Simulation summary

Zr_Pt in PtSi(011) (Si-terminated, site depth 4.0 Å), lattice parameters b < a < c by r²SCAN+rVV10 on rescaled rev-vdW-DF2 geometries (remark: the same calculation in rev-vdW-DF2 missed its lab check on pure metals) -> formation energy of substitutional Zr on the Pt site (referenced to the elemental solids) 0.68 eV
Mg in place of one Mo atom 1.2 Å below the Si-terminated hexagonal MoSi2(10-11) surface, Mg relaxes off the site by rev-vdW-DF2 (remark: this method missed its lab check on pure metals) -> formation energy of substitutional Mg on the Mo site (referenced to the elemental solids) 1.13 eV, segregation energy ΔE_seg referenced to a like site 4.6 Å beneath the surface (negative values favour this site) -1.43 eV
substitutional scandium impurity on a host site 2.2 Å below the stepped (211) face of rhodium by RPBE on rescaled rev-vdW-DF2 geometries (remark: the same calculation in rev-vdW-DF2 missed its lab check on pure metals) -> formation energy of substitutional Sc on the Rh site (referenced to the elemental solids) -2.29 eV, segregation energy ΔE_seg referenced to a like site 4.5 Å beneath the surface (negative values favour this site) -0.51 eV
In in place of one Ti atom 0.8 Å below the Si/Ti-terminated TiSi(210) surface, axes b < c < a, In relaxes off the site by RPBE on rescaled rev-vdW-DF2 geometries (remark: the same calculation in rev-vdW-DF2 missed its lab check on pure metals) -> E_form(In_Ti) with respect to InH3(g) − 3/2 H2(g) and solid Ti 0.45 eV, segregation energy ΔE_seg referenced to a like site 5.1 Å beneath the surface (negative values favour this site) -1.87 eV